{"formula": "Y4Rh7Bi6", "sg": "Im-3m", "xc": "DFT (r2SCAN)", "N(EF) with SOC [per eV per atom]": 0.49}
{"formula": "La2Rh5Cu2Sb", "sg": "P4/mbm, tetragonal", "xc": "DFT (r2SCAN)", "N(EF) with SOC [per eV per atom]": 0.68}
{"formula": "Li2Ba3PaO6", "sg": "P-3m1, trigonal", "xc": "DFT (r2SCAN)", "N(EF) with SOC [per eV per atom]": 0.13}
{"formula": "GaSb4Te7", "sg": "P-3m1, trigonal", "xc": "r2SCAN+rVV10", "N(EF) with SOC [per eV per atom]": 0.27}
{"formula": "PdGeSb", "sg": "P21/c", "xc": "DFT (r2SCAN)", "N(EF) with SOC [per eV per atom]": 0.12}
{"formula": "Ba2Au3SnSb4", "sg": "P-4m2, tetragonal", "xc": "r2SCAN+rVV10", "N(EF) with SOC [per eV per atom]": 0.28}
{"formula": "Mg3Hg", "sg": "P6_3/mmc, hexagonal", "xc": "DFT (r2SCAN)", "N(EF) with SOC [per eV per atom]": 0.25}
{"formula": "La2PtAu3Ga4", "sg": "P-4m2", "xc": "DFT (r2SCAN)", "N(EF) with SOC [per eV per atom]": 0.48}
{"formula": "Ni2PtZn", "sg": "P4/mmm, tetragonal", "xc": "DFT (r2SCAN)", "N(EF) with SOC [per eV per atom]": 0.67, "atomization energy per atom with SOC [eV/atom]": 4.19}
{"formula": "PaPtCuSi2", "sg": "I-4m2, tetragonal", "xc": "DFT (r2SCAN)", "N(EF) with SOC [per eV per atom]": 0.62}
{"formula": "Ca2Ir3Ga9", "sg": "C2/c, monoclinic", "xc": "DFT (r2SCAN)", "N(EF) with SOC [per eV per atom]": 0.33}
{"formula": "LaYPtGa", "sg": "Amm2, orthorhombic", "xc": "DFT (r2SCAN)", "N(EF) with SOC [per eV per atom]": 0.65}